Calculations on dissolved Cu in TaSi2 in P6222 (rich limits set by the pure elements or spontaneous vacancies, ignoring other compounds) with PBEsol on r²SCAN geometries (remark: the same calculation in r2SCAN missed its lab check; this route is in doubt) yield an equilibrium activation energy of diffusion by Ta vacancies, from its most stable site (Ta-rich) of 11.61 eV and an equilibrium activation energy of diffusion by Ta vacancies, from its most stable site (Si-rich) of 7.25 eV.
Calculations on W impurity in tantalum monocarbide in Fm-3m (rich limits set by the pure elements or spontaneous vacancies, ignoring other compounds) with PBEsol on r²SCAN geometries (remark: the same calculation in r2SCAN missed its lab check) yield an equilibrium activation energy of diffusion by Ta vacancies, from its most stable site (Ta-rich) of 8.42 eV and an equilibrium activation energy of diffusion by Ta vacancies, from its most stable site (C-rich) of 7.99 eV.
Calculations on Al impurity in ditantalum nitride in P-31m (rich limits set by the pure elements or spontaneous vacancies, ignoring other compounds) with PBEsol on r²SCAN geometries (remark: the same calculation in r2SCAN missed its lab check) yield an equilibrium activation energy of diffusion by Ta vacancies, from its most stable site (Ta-rich) of 6.23 eV and an equilibrium activation energy of diffusion by Ta vacancies, from its most stable site (N-rich) of 4.64 eV.